Calculated properties

[HSE06 hybrid DFT] ScCuSe2 (space group P3m1), (11-20) surface, 11.7 Å film: computed bandgap energy = 2.0 eV
[rev-vdW-DF2] Y4RuIr2 (space group R-3m), neutral H interstitial, 28-atom cell: near-Fermi-level density of states (DOS, window half-width ≈ 0.4 eV) = 0.494 states/eV per atom
[PET-OMat-S (machine-learned potential)] magnesium rhodium silicide (MgRh6Si4) (space group P-6m2, hexagonal), neutral Si vacancy (V_Si) (9-fold site), 33-atom cell, from the pure elements: formation enthalpy = 4.3 eV
[HSE06 hybrid DFT] Mg-Zn-Ga compound MgZnGa6 (space group P4/mmm, tetragonal), neutral Mg vacancy (V_Mg), 32-atom cell, from the pure elements (remark: doubtful: it includes the strain energy of another functional's geometry): formation enthalpy = 0.4 eV
[DFT-LDA] Ge5Si4C (space group R3m), (11-20) surface, 5.7 Å film: near-Fermi-level density of states (DOS, window half-width ≈ 0.2 eV) = 0.235 states/eV per atom
[r2SCAN meta-GGA] Mg-Rh-Au compound Mg8Rh2Au (space group C2/m, monoclinic), (001) facet, 12.4 Å film (remark: doubtful): near-Fermi-level density of states (DOS, window half-width ≈ 0.2 eV) = 0.339 states/eV per atom
[DFT (PBEsol)] NaFeF3 (space group Pnma), (100) surface, 8.5 Å film: ionisation energy = 3.8 eV
[DFT (PBEsol)] half-Heusler MgNiSb, Cd on the Mg site (Cd_Mg), 25% Cd: near-Fermi-level density of states (DOS, window half-width ≈ 0.4 eV) = 0.488 states/eV per atom
[r2SCAN meta-GGA] lithium tungsten fluoride (Li2WF6) (space group P-31m, trigonal), neutral H interstitial defect (H_i), 27-atom cell (remark: doubtful: the average over energy may be far from the value at the Fermi level itself, and can even change the other way): near-Fermi-level density of states (DOS, window half-width ≈ 0.4 eV) = 0.823 states/eV per atom
[mTASK] GaS (space group Pnnm), (001) surface, 10.9 Å film: ionisation energy = 5.5 eV [observed: GaS (P63/mmc): ionisation energy 6.5 eV]
[HSE06 hybrid DFT] calcium silver gallium selenide (Ca2AgGaSe4) (space group I-42m, tetragonal): elastic modulus C33 = 50.69 GPa, elastic modulus C44 = 6.29 GPa, ν (Hill average) = 0.417, longitudinal wave speed c_L in a polycrystal = 3.559 km/s, transverse sound velocity v_t of the polycrystalline aggregate = 1.344 km/s, Θ_D (elastic) = 145.7 K
[TM] Sr4PSbI2 (space group P2/m, monoclinic): V/N = 36 Å3/atom
[SG4] tin zirconium sulfide (SnZrS3) (space group Pnma, orthorhombic), (010) facet, 7.4 Å film: EA = 4.3 eV
[DFT (PBEsol)] CsGaH4 (space group Pnma), (100) surface, 9.9 Å film: ionisation energy = 6.0 eV
[HSE06 hybrid DFT] MgGa2SiN4 (space group I-42m, tetragonal), (100) facet, 9.1 Å film: computed bandgap energy = 1.0 eV
[HSE06 hybrid DFT] hafnium tantalum niobium carbide (Hf3Ta2NbC6) (space group P-3m1, trigonal), Ti on the Hf site (Ti_Hf) (site 2 of 2), 1 in 9: ΔE_sub = 0.3 eV
[mBEEF] tantalum monophosphide (TaP) (space group I41md, tetragonal), Mn on the Ta site (Mn_Ta), 10% Mn (remark: doubtful: the moment doesn't fit the electron count, so bands are partly filled on this k-mesh): total magnetic moment per cell = 2.328 μB, maximum spin magnetic moment on a single atom = 3.407 μB
[HSE06 hybrid DFT] Rh-Sn compound RhSn2 (space group I4/mcm, tetragonal): near-Fermi-level density of states (DOS, window half-width ≈ 0.4 eV) = 0.319 states/eV per atom
[r²SCAN+rVV10] V-Mo-Mn compound V4MoMn5 (space group P4/mmm, tetragonal), (110) facet, 8.1 Å film: work function Φ = 4.9 eV
[DFT (PBEsol)] lanthanum diantimonide (LaSb2) (space group P4/nmm, tetragonal): V/N = 29 Å3/atom
[HISS] cesium potassium mercury antimonide (Cs2K2HgSb2) (space group R-3m, rhombohedral): computed smallest valence-to-conduction band gap at the same k-point = 1.583 eV, hole conductivity effective mass (directional harmonic mean) = 1.198 m₀
[HSE06 hybrid DFT] Pb2HgO2Cl2 (space group C2/m, monoclinic), (010) facet, 3.9 Å film: ionisation energy = 6.7 eV
[HISS] niobium chromium telluride (NbCrTe5) (space group P21/m, monoclinic), (001) facet, 20.1 Å film: work function Φ = 4.7 eV
[r²SCAN+rVV10] Ni2PTe2 (space group P63/mmc, hexagonal): V/N = 19 Å3/atom
[r2SCAN meta-GGA] Rb2LiRhH6 (space group P-3m1), (11-20) surface, 8.9 Å film: EA = 1.7 eV
[DFT (PBEsol)] WMo3Se3Te5 (space group P1), Br substituting for Te (site 2 of 5), 1 in 10 (remark: doubtful: it includes the strain energy of another functional's geometry): ΔE_sub = 0.3 eV
[DFT (PBEsol)] La-Ir-Al compound LaIr2Al3 (space group Cmcm, orthorhombic), (110) facet, 12.3 Å film: E_surf = 1.7 J/m²
[DFT-LDA] CdZnSeTe (space group I212121, orthorhombic), Bi on the Se site (Bi_Se) (site 2 of 2), 1 in 8 (remark: doubtful: it includes the strain energy of another functional's geometry): ΔE_sub = 2.1 eV
[DFT (PBEsol)] tin bismuth selenide (Sn5BiSe6) (space group C2/m, monoclinic), Pb on the Sn site (Pb_Sn) (site 3 of 3), 1 in 20: near-Fermi-level density of states (DOS, window half-width ≈ 0.4 eV) = 0.321 states/eV per atom
[r2SCAN meta-GGA] Co-In compound CoIn8 (space group P31m, trigonal), neutral In vacancy (V_In) (next to 9 In), 27-atom cell, In-rich: formation enthalpy = 1.0 eV
[r2SCAN meta-GGA] strontium silver silicide (SrAg2Si2) (space group I4/mmm, tetragonal), Cu on the Ag site (Cu_Ag), 25% Cu: cell parameter a = 4.344 Å, lattice parameter c = 10.32 Å, average of the 4 shortest interatomic distances from the doping site = 2.501 Å, ΔV_atom/V_atom = -3.554 %
[HSE06 hybrid DFT] La-Pt-Zn compound La2Pt5Zn5 (space group Pmmm, orthorhombic), Co on the Pt site (Co_Pt) (next to 6 Zn), 1 in 10: ΔE_sub = 2.9 eV